Computed values

According to r²SCAN, Ta3Bi2S6 (P-62m, hexagonal) has a magnetic moment of 0.00 μB/atom. According to HSE06+D3, ordered ZrSe1.5S1.5 (Pm, monoclinic) has a calculated bandgap energy of 1.12 eV. According to r²SCAN, B2 PtTi (Pm-3m, cubic) has a density of 12.77 g/cm³, a signed distance to the hull of all other phases (positive above) of 172 meV/atom, a crystal binding energy relative to isolated atoms of 6.02 eV per atom and a total density of states (TDOS) at E_F of 1.24 per eV per atom. According to r²SCAN, In2O2CN2 (P-3m1, trigonal) has an atomic volume of 12.5 Å3/atom. At the linear response in PBEsol level, Pb3Cd2 (I4/mmm, tetragonal) shows an electron-phonon interaction constant λ of 1.42. At the r2SCAN+rVV10 level, MgBr2 (Pnma, orthorhombic) shows a magnetic moment of 0.00 μB/atom. According to r²SCAN, Ga5Sc3O12 (Ia-3d, cubic) has a formation energy from the elements of -2.70 eV per atom. According to r2SCAN+rVV10, NaKSe (Pnma, orthorhombic) has a formation energy from the elements of -1.32 eV per atom.